First-principles data

1. Ga2Cl6 adsorbed on the hydroxylated α-Al2O3 (0001) surface (15.3 bridging OH nm⁻²), 0.73 intact molecules per nm²: r2SCAN+rVV10 (remark: partly dissociated, with a bond stretched by over 18%; at best metastable, as a reacted form is lower in r2SCAN+rVV10) net QTAIM charge of the adsorbate -0.17 e, vacuum-level change caused by the adsorbate 2.52 eV
2. acetic acid adsorbed on fluorinated monoclinic HfO2(-111), with 18.3 F per nm², 0.76 intact molecules per nm²: r2SCAN+rVV10 (remark: the surface is metastable, as it has a lower form; a bond of the surface opens) net QTAIM charge of the adsorbate 0.10 e, vacuum-level change caused by the adsorbate -0.75 eV
3. adsorbed CH2NCH on Al/Ir-terminated IrAl(110): rev-vdW-DF2 net atoms-in-molecules (AIM) charge of the adsorbate -0.58 e, work-function difference between the surface with and without the adsorbate, one adsorbate per 1.02 nm² -0.75 eV, top harmonic vibrational frequency of the adsorbed species 3123 cm^-1
4. BH3(ads) on freestanding ML-MoS2, 0.72 intact molecules per nm²: r2SCAN+rVV10 net QTAIM charge of the adsorbate 0.01 e, vacuum-level change caused by the adsorbate 0.36 eV
5. Si(nPr)Cl3 adsorbed on dried amorphous SiO2, with strained, exposed Si and 1.4 free OH per nm², 0.69 intact molecules per nm²: r2SCAN+rVV10 (remark: one small patch, and a learned potential made the glass; the surface is metastable, as it has a lower form; at best metastable, as a reacted form is lower in r2SCAN+rVV10) net QTAIM charge of the adsorbate 0.03 e, vacuum-level change caused by the adsorbate -0.04 eV
6. CH3N(CH3)CH2CH2NCH3/CoSi2(111) (Si-terminated): rev-vdW-DF2 net atoms-in-molecules (AIM) charge of the adsorbate -0.63 e, work-function difference between the surface with and without the adsorbate, one adsorbate per 1.12 nm² -1.64 eV, top harmonic vibrational frequency of the adsorbed species 3044 cm^-1
7. Ru(CH2CHCHCH)* on Ru(0001): rev-vdW-DF2 net atoms-in-molecules (AIM) charge of the adsorbate -0.41 e, work-function difference between the surface with and without the adsorbate, one adsorbate per 1.02 nm² -0.72 eV, top harmonic vibrational frequency of the adsorbed species 3083 cm^-1
8. H2O on O-precovered Mo(110) (15.2 O/nm²), lateral cell area: 1.12 nm²: rev-vdW-DF2 (remark: the surface itself rearranges) net atoms-in-molecules (AIM) charge of the adsorbate 0.12 e, change in surface work function after adsorption -0.81 eV, top harmonic vibrational frequency of the adsorbed species 3666 cm^-1
9. CH2NH2 adsorbed on Si-terminated Mo3Si(110): rev-vdW-DF2 net atoms-in-molecules (AIM) charge of the adsorbate -0.54 e, work-function difference between the surface with and without the adsorbate, one adsorbate per 1.35 nm² -0.55 eV, top harmonic vibrational frequency of the adsorbed species 3419 cm^-1
10. EtOH adsorbed on Si(111), with one Cl on each top Si atom, coverage 0.87 per nm², intact: r2SCAN+rVV10 net QTAIM charge of the adsorbate 0.00 e, vacuum-level change caused by the adsorbate 0.24 eV
11. AsH3 adsorbed on a freestanding graphene sheet, 0.77 intact molecules per nm²: r2SCAN+rVV10 net QTAIM charge of the adsorbate 0.01 e, Φ(with adsorbate) − Φ(without adsorbate) 0.02 eV
12. BCl3 precursor or reactant on an unpassivated cubic TaN (100) surface, distorted, 0.65 intact molecules per nm²: r2SCAN+rVV10 (remark: distant slab atoms move, so it may depend on the cell's size; the thin slab distorts; the surface is metastable, as it has a lower form; a bond of the surface opens) net QTAIM charge of the adsorbate 0.02 e, Φ(with adsorbate) − Φ(without adsorbate) 0.40 eV
13. MeSH adsorbed on bare β-Mo2N(001), 0.69 intact molecules per nm²: r2SCAN+rVV10 (remark: the surface is metastable, as it has a lower form; at best metastable, as a reacted form is lower in r2SCAN+rVV10) net QTAIM charge of the adsorbate -0.04 e, Φ(with adsorbate) − Φ(without adsorbate) -0.39 eV
14. Ru(cyclo[C(CHCH3)CHCHCHCH]) adsorbed on Ru/Si-terminated CsCl-type RuSi(110): rev-vdW-DF2 net atoms-in-molecules (AIM) charge of the adsorbate -0.21 e, work-function difference between the surface with and without the adsorbate, one adsorbate per 0.97 nm² -1.16 eV, top harmonic vibrational frequency of the adsorbed species 3152 cm^-1
15. CHCHCHC adsorbed on Rh(111) precovered with 3.0 I per nm², 1.01 nm² cell: rev-vdW-DF2 net atoms-in-molecules (AIM) charge of the adsorbate -0.55 e, change in surface work function after adsorption -0.28 eV, top harmonic vibrational frequency of the adsorbed species 3060 cm^-1
16. HfCp(NMe2)3 adsorbed on fluorinated wurtzite ZnO(10-10), with 11.9 F per nm², 0.50 intact molecules per nm²: r2SCAN+rVV10 (remark: the surface is metastable, as it has a lower form; a bond of the surface opens) net QTAIM charge of the adsorbate 0.41 e, vacuum-level change caused by the adsorbate -1.37 eV
17. CCCH2CH(O)CC* on W(110): rev-vdW-DF2 net atoms-in-molecules (AIM) charge of the adsorbate -3.17 e, work-function difference between the surface with and without the adsorbate, one adsorbate per 1.14 nm² -0.44 eV, top harmonic vibrational frequency of the adsorbed species 3000 cm^-1
18. SiClI2 adsorbed on Si-terminated t-MoSi2(112): rev-vdW-DF2 net atoms-in-molecules (AIM) charge of the adsorbate -0.37 e, work-function difference between the surface with and without the adsorbate, one adsorbate per 1.24 nm² -0.07 eV, top harmonic vibrational frequency of the adsorbed species 470 cm^-1
19. SiH2 adsorbed on Si-terminated TiSi(210) (axes b < c < a): rev-vdW-DF2 net atoms-in-molecules (AIM) charge of the adsorbate -0.37 e, work-function difference between the surface with and without the adsorbate, one adsorbate per 0.97 nm² -0.02 eV, top harmonic vibrational frequency of the adsorbed species 2092 cm^-1
20. adsorbed Sc(C2H5)I2 on Al/Sc-terminated Al3Sc(111): rev-vdW-DF2 net atoms-in-molecules (AIM) charge of the adsorbate -0.43 e, work-function difference between the surface with and without the adsorbate, one adsorbate per 1.16 nm² -0.06 eV, top harmonic vibrational frequency of the adsorbed species 2999 cm^-1
21. N2O on Ir(111) precovered with 0.25 ML O in fcc sites, (2×2) cell, 0.98 intact molecules per nm²: r2SCAN+rVV10 (remark: at best metastable, as a reacted form is lower in r2SCAN+rVV10) net QTAIM charge of the adsorbate -0.06 e, Φ(with adsorbate) − Φ(without adsorbate) -0.32 eV
22. H2O2 on amorphous Si3N4 bearing NH2 and NH at 4.3 and 4.3 per nm², respectively, 0.86 intact molecules per nm²: r2SCAN+rVV10 (remark: one small patch, and a learned potential made the glass; the surface is metastable, as it has a lower form) net QTAIM charge of the adsorbate -0.11 e, vacuum-level change caused by the adsorbate 0.53 eV
23. (3-aminopropyl)triethoxysilane adsorbed on bare Cu(111), 0.67 intact molecules per nm²: r2SCAN+rVV10 net QTAIM charge of the adsorbate 0.00 e, Φ(with adsorbate) − Φ(without adsorbate) -1.05 eV
24. EtSH adsorbed on bare amorphous InGaZnO4, 0.86 intact molecules per nm²: r2SCAN+rVV10 (remark: one small patch, and a learned potential made the glass; at best metastable, as a reacted form is lower in r2SCAN+rVV10) net QTAIM charge of the adsorbate 0.13 e, vacuum-level change caused by the adsorbate -0.56 eV